{"compound": "Al6Hf3Ti4Zr", "space_group": "Imm2", "method": "PBEsol", "V/N [Å³/atom]": 17.4}